At the HSE06 level, CaHAsO4·H2O (space group Pbcn, #60) shows a calculated layer band gap of 6.58 eV. According to HSE06, TiOBr (space group Pmmn, #59) has a calculated layer band gap of 2.24 eV. According to HSE06, BiScIn2S6 (space group P21/m) has a calculated layer band gap of 0.83 eV. According to r²SCAN+rVV10, Pb2FrF5 (space group I4/mmm, #139) has a calculated layer band gap of 4.14 eV, a calculated layer least direct gap of 4.74 eV and a calculated layer band gap with spin-orbit coupling of 3.71 eV. At the HSE06 level, GaPoCl (space group Pnnm, #58) shows a calculated layer band gap of 2.56 eV. At the HSE06 level, AlSe (space group R3m, #160) shows a calculated layer band gap of 2.68 eV. At the HSE06 level, Pt2TeSe3 (space group C2/m, #12) shows a calculated layer band gap of 1.39 eV. According to HSE06, UCrSe4 (space group P2/m, #10) has a calculated layer band gap of 1.57 eV. According to r²SCAN+rVV10, Ta2CTeSe (space group P3m1, #156) has a calculated layer band gap of 0.00 eV. At the HSE06 level, Ba(AsF6)2 (space group P1) shows a calculated layer band gap of 8.25 eV. According to r²SCAN+rVV10, TiNiTe2 (space group Pmna, #53) has a calculated layer band gap of 0.00 eV. At the HSE06 level, C2H2AgN7O4 (space group P212121, #19) shows a calculated layer band gap of 4.10 eV. At the HSE06 level, SnPdSe4 (space group P2/m, #10) shows a calculated layer band gap of 1.15 eV. At the HSE06 level, C14H11O4Rb (space group C2/c) shows a calculated layer band gap of 4.59 eV. At the HSE06 level, OsBr2Cl6 (space group P21/c) shows a calculated layer band gap of 1.58 eV. At the HSE06 level, In3SeCl7 (space group P3m1, #156) shows a calculated layer band gap of 4.07 eV. According to HSE06, HfIn2I6 (space group R-3, #148) has a calculated layer band gap of 2.53 eV. According to HSE06, FeCO7S (space group P-1, #2) has a calculated layer band gap of 2.61 eV. According to HSE06, CdH4P2O4 (space group C2/c, #15) has a calculated layer band gap of 6.16 eV. According to HSE06, PdNiSe4 (space group P2/m, #10) has a calculated layer band gap of 0.67 eV. According to HSE06, V3SBr6Cl (space group Cm, #8) has a calculated layer band gap of 2.19 eV. According to HSE06, Au2P2S6 (space group C2/m, #12) has a calculated layer band gap of 0.12 eV. According to r²SCAN+rVV10, AlGa2BiSe6 (space group C2/c, #15) has a calculated layer band gap of 1.89 eV, a calculated layer least direct gap of 2.02 eV and a calculated layer band gap with spin-orbit coupling of 1.63 eV. According to r²SCAN+U+rVV10, Mn2Br3Cl (space group C2/m) has a calculated layer band gap of 3.53 eV and a calculated layer least direct gap within one spin of 4.33 eV. According to HSE06, C3H2CuN7 (space group P21/c) has a calculated layer band gap of 3.23 eV. At the HSE06 level, C16H14CuO6 (space group P21/c, #14) shows a calculated layer band gap of 3.51 eV. According to HSE06, AuNaBr4 (space group P21/c, #14) has a calculated layer band gap of 2.39 eV. At the HSE06 level, Tb2S2IBr (space group Pmm2) (remark: 4f levels left out) shows a calculated layer band gap of 3.73 eV. At the HSE06 level, C8H6CuN3 (space group P21/c, #14) shows a calculated layer band gap of 2.64 eV. At the r²SCAN+rVV10 level, NbMnSe4 (space group P2/m, #10) shows a calculated layer band gap of 0.00 eV. At the HSE06 level, SiSe2 (space group Cmc21) shows a calculated layer band gap of 2.08 eV. At the HSE06 level, TbH2Br (space group R-3m, #166) (remark: 4f levels left out) shows a calculated layer band gap of 2.49 eV.